DFT results

When gaseous SnMe2(NiPr2) (name: (diisopropylamido)dimethyltin) is calculated with ωB97M-V//ωB97X-D3(BJ) (remark: not checked against measurements), the adiabatic ionization energy is 5.81 eV.
We ran ωB97M-V//ωB97X-D3(BJ) on gaseous RuH(hfac)(CO) (name: carbonyl(hexafluoroacetylacetonato)hydridoruthenium) (remark: not checked against measurements) and found that its adiabatic ionization energy is 8.49 eV.
When gaseous TeCl(NiPr2) (name: chloro(diisopropylamido)tellurium) is calculated with B2GP-PLYP-D3(BJ)//ωB97X-D3(BJ) (remark: not checked against measurements; the ion is at best metastable), the adiabatic ionization energy is 7.53 eV.